Computed values

| crystal | space group | case | method | result |
|---|---|---|---|---|
| Ga₄Al₂N₃P₃ | P2 | Si_P defect (next to 4 Ga), 1 in every 6 substituted | PBEsol | lattice parameter along the a axis 4.908 Å; lattice constant b 5.077 Å; cell parameter along the c axis 7.825 Å; mean dopant–neighbour distance over the 4 closest atoms 2.318 Å; volumetric strain based on volume per atom 0.387 % |
| alpha-triphosphorus pentanitride | C2/c | Se_N defect (site 2 of 3), 1 in every 20 substituted | HSE06 | lattice parameter along the a axis 8.229 Å; lattice constant b 5.844 Å; cell parameter along the c axis 9.266 Å; mean dopant–neighbour distance over the 3 closest atoms 2.305 Å; volumetric strain based on volume per atom 2.013 % |
| Zr₂PdAl | - | (110)-oriented film, roughly 11 angstroms thick | PBEsol | lattice parameter along the a axis 4.251 Å; lattice constant b 8.018 Å; mean NN distance 2.834 Å; thickness excluding van der Waals radii 8.524 Å |
| B2 ruthenium aluminide | - | W_Al defect, 1 in every 16 substituted | r2SCAN | lattice parameter along the a axis 2.990 Å; mean dopant–neighbour distance over the 8 closest atoms 2.591 Å; volumetric strain based on volume per atom 0.795 % |